{"compound": "CaYAu2Ge2", "space_group": "P-3m1", "method": "r²SCAN", "compression modulus [GPa]": 69}